Simulation summary

At the HSE03 level, Cl incorporated on the I sublattice (2-fold site) in a sheet of tellurium monoiodide (1 out of 16) shows an electron affinity of 4.52 eV.
According to PBEsol+D3(BJ), a 2D sheet of SSeSn (space group C2/m) (2-layer slab) has an electron affinity of 5.33 eV.
At the DFT-r2SCAN level, a thin film exposing the (100) face of protactinium diantimonide (approximately 9 Å thick) shows an electron affinity of 4.25 eV.
According to DFT-r2SCAN, tetragonal zirconia (100) (t_film = 10.9 Å) has an electron affinity of 2.06 eV. Experiment gives ZrO2 (phase not stated) an electron affinity of 2.4 eV.
At the r²SCAN+rVV10 level, the (11-20) face of ZnHgTe₂ (zinc mercury telluride) (space group R3m) (t_film = 9.1 Å) shows an electron affinity of 4.07 eV.
According to DFT-r2SCAN, a sheet of Bi3SbSe3Te3 (remark: doubtful) has an electron affinity of 4.58 eV.
At the r²SCAN+D3(BJ) level, AsGaIn₂P₂ (010) (space group Cc) (t_film = 12.3 Å) shows an electron affinity of 4.01 eV.
At the SCAN level, C₂SiZr (11-20) (space group R3m) (t_film = 9.9 Å) shows an electron affinity of 2.69 eV.